Crystal & System & Theory & Remark & Bader charge on the reacting N atom in the transition state [e] & Bader charge on the reacting H atom in the transition state [e] & Bader charge on the reacting Hf atom in the transition state [e] & Bader charge on the reacting C atom in the transition state [e] \\
\hline
a-Si$_3$N$_4$ with an areal density of 4.3 per nm² for NH$_2$ and 4.3 per nm² for NH & reaction N-H* + Hf(MeCp)2Me2 → N-Hf(MeCp)2Me* + CH4 (Hf(MeCp)2Me2 = dimethylbis(methylcyclopentadienyl)hafnium) at a full inhibitor layer of acetic acid (bound by AcOH + NH2* → C2H3O2* + NH3; 4.3 per nm²), less one molecule per cell,, simulation cell cross-section 1.16 nm² & r2SCAN+rVV10 & one patch of a glass that a learned potential made; the slab has a lower form & -2.21 & 0.28 & 2.17 & -0.37 \\